Simulation summary

antipolar Pbca phase of Hf₀.₅Zr₀.₅O₂ with Cd substituted on 6.25% of the cation sites and 3.12% of the O sites vacant for charge compensation, 0 GPa, Hf₁₅Zr₁₅Cd₂O₆₂ quasirandom supercell, single configuration
functional: r2SCAN+rVV10
ECN of O: 3.4
average bond length of O: 2.137 Å

calcium and molybdenum co-doped HfO₂, monoclinic P21/c polymorph, 6.25% and 6.25% of cation sites respectively, 0 GPa, Hf₂₈Ca₂Mo₂O₆₄ quasirandom supercell, single configuration
functional: r2SCAN+rVV10
ECN of O: 3.3
average bond length of O: 2.114 Å

polar orthorhombic (Pca21) Hf0.5Zr0.5O2 with Sr on 9.38% of the cation sites and compensating vacancies on 4.69% of the O sites, stress-free, one quasi-random Zr15Hf14Sr3O61 cell
functional: r2SCAN+rVV10
ECN of O: 3.2
average bond length of O: 2.134 Å

tetragonal P42/nmc HfO₂ with Y and Ta substituting 3.12% and 3.12% of the cations, respectively, 0 GPa, Hf₃₀YTaO₆₄ quasirandom supercell, single configuration
functional: r2SCAN+rVV10
ECN of O: 3.3
average bond length of O: 2.133 Å

nonpolar Pbcn phase of HfO₂ with 6.25% of the cations replaced by Al, 3.12% by Ti and 1.56% of the O atoms removed for charge neutrality, 0 GPa, Hf₂₉Al₂TiO₆₃ quasirandom supercell, single configuration
functional: r2SCAN+rVV10
ECN of O: 2.9
average bond length of O: 2.058 Å

polar orthorhombic (Pca21) HfO2 with La on 6.25% of the cation sites and Nb on 6.25% of the cation sites, (001) film at 0% biaxial strain, one quasi-random Hf28La2Nb2O64 cell
functional: r2SCAN+rVV10
ECN of O: 3.3
average bond length of O: 2.131 Å

scandium-doped Hf₀.₅Zr₀.₅O₂, monoclinic P21/c polymorph, 6.25% cation-site substitution, 1.56% of O sites vacant as compensation, +3% biaxial strain relative to the polar phase's (111) plane, lowest-energy orientation for this phase, one Hf₁₅Zr₁₅Sc₂O₆₃ SQS cell
functional: r2SCAN+rVV10
ECN of O: 3.4
average bond length of O: 2.131 Å

antipolar orthorhombic (Pbca) Hf0.5Zr0.5O2 with Si on 3.12% of the cation sites, stress-free, one quasi-random Zr16Hf15SiO64 cell
functional: r2SCAN+rVV10
ECN of O: 3.3
average bond length of O: 2.116 Å

rock salt GaN with Be on 2.08% of the cation sites and O on 2.08% of the anion sites, stress-free, one quasi-random Ga47BeN47O cell
functional: r2SCAN+rVV10
ECN of O: 5.1
average bond length of O: 2.113 Å

gadolinium- and fluorine-doped Hf₀.₅Zr₀.₅O₂ in the nonpolar Pbcn o-phase (6.25% of cation sites and 3.12% of anion sites, respectively), 0 GPa, Hf₁₅Zr₁₅Gd₂O₆₂F₂ quasirandom supercell, single configuration
functional: r2SCAN+rVV10
ECN of O: 2.9
average bond length of O: 2.090 Å
ECN of F: 2.8
average bond length of F: 2.252 Å

polar orthorhombic (Pca21) Hf₀.₅Zr₀.₅O₂ with Ca on 3.12% of the cation sites and compensating vacancies on 1.56% of the O sites, +1% biaxial strain relative to the polar phase's (111) plane, lowest-energy orientation for this phase, one Zr₁₆Hf₁₅CaO₆₃ SQS cell
functional: r2SCAN+rVV10
ECN of O: 3.4
average bond length of O: 2.143 Å

antipolar Pbca phase of Hf₀.₅Zr₀.₅O₂ with La substituted on 6.25% of the cation sites and 1.56% of the O sites vacant for charge compensation, +1% biaxial strain relative to the polar phase's (001) plane, lowest-energy orientation for this phase, one Hf₁₅Zr₁₅La₂O₆₃ SQS cell
functional: r2SCAN+rVV10
ECN of O: 3.4
average bond length of O: 2.149 Å

polar orthorhombic ZrO₂ (space group Pca2_1) with 6.25% of the cations replaced by Ca and 6.25% by W, 0 GPa, Zr₂₈Ca₂W₂O₆₄ quasirandom supercell, single configuration
functional: r2SCAN+rVV10
ECN of O: 3.2
average bond length of O: 2.126 Å

Ce-substituted Pca2₁ Hf₀.₅Zr₀.₅O₂, 6.25% of cation sites, (111)-oriented film at -1% biaxial strain, single Hf₁₅Zr₁₅Ce₂O₆₄ special quasirandom structure
functional: r2SCAN+rVV10
ECN of O: 3.4
average bond length of O: 2.139 Å

monoclinic (P21/c) ZrO₂ with Gd on 6.25% and Ce on 3.12% of cation sites and compensating vacancies on 1.56% of O sites, 0 GPa, Zr₂₉Gd₂CeO₆₃ quasirandom supercell, single configuration
functional: r2SCAN+rVV10
ECN of O: 3.4
average bond length of O: 2.151 Å

beryllium-doped tetragonal Hf₀.₅Zr₀.₅O₂ (space group P42/nmc) with Be on 3.12% of its cation sites and compensating vacancies on 1.56% of its O sites, -2% biaxial strain relative to the polar phase's (111) plane, lowest-energy orientation for this phase, one Zr₁₆Hf₁₅BeO₆₃ SQS cell
functional: r2SCAN+rVV10
remark: the tetragonal cell is distorted, and is tetragonal only on average
ECN of O: 3.2
average bond length of O: 2.107 Å

P21/c monoclinic phase of Hf₀.₅Zr₀.₅O₂ with Ti dopants occupying 6.25% of cation sites, +3% biaxial strain relative to the polar phase's (001) plane, lowest-energy orientation for this phase, one Hf₁₅Zr₁₅Ti₂O₆₄ SQS cell
functional: r2SCAN+rVV10
ECN of O: 3.4
average bond length of O: 2.129 Å

AlN:Be,O (layered hexagonal, planarity enforced, Be = 4.17% of cations, O = 4.17% of anions), 0 GPa, Al₄₆Be₂N₄₆O₂ quasirandom supercell, single configuration
functional: r2SCAN+rVV10
ECN of O: 4.0
average bond length of O: 1.959 Å

polar orthorhombic HfO₂ (space group Pca2_1) with 3.12% of the cations replaced by Si and 3.12% by Sn, 0 GPa, Hf₃₀SiSnO₆₄ quasirandom supercell, single configuration
functional: r2SCAN+rVV10
ECN of O: 3.3
average bond length of O: 2.105 Å

Zn₀.₆₇Mg₀.₃₃O with 8.33% cation-site Be doping in the layered-hexagonal (h-BN-type) phase, layers held planar, 0 GPa, Zn₂₈Mg₁₆Be₄O₄₈ quasirandom supercell, single configuration
functional: r2SCAN+rVV10
ECN of O: 4.0
average bond length of O: 1.958 Å

polar orthorhombic (Pca21) Hf0.5Zr0.5O2 with Ga on 6.25% of the cation sites and compensating vacancies on 1.56% of the O sites, (001) film at 0% biaxial strain, one quasi-random Hf15Zr15Ga2O63 cell
functional: r2SCAN+rVV10
ECN of O: 3.3
average bond length of O: 2.122 Å

polar orthorhombic (Pca21) ZrO2 with Sc on 12.5% of the cation sites and Nb on 12.5% of the cation sites, stress-free, one quasi-random Zr24Sc4Nb4O64 cell
functional: r2SCAN+rVV10
ECN of O: 3.3
average bond length of O: 2.125 Å

monoclinic (P21/c) ZrO2 with Ga on 3.12% of the cation sites, Sc on 3.12% of the cation sites and compensating vacancies on 1.56% of the O sites, stress-free, one quasi-random Zr30GaScO63 cell
functional: r2SCAN+rVV10
ECN of O: 3.4
average bond length of O: 2.135 Å

tetragonal Hf₀.₅Zr₀.₅O₂ in P42/nmc with Al at 6.25% of the cation sites, compensating O vacancies at 1.56% and non-compensating O vacancies at 3.12% of the O sites, 0 GPa, Hf₁₅Zr₁₅Al₂O₆₁ quasirandom supercell, single configuration
functional: r2SCAN+rVV10
ECN of O: 3.1
average bond length of O: 2.104 Å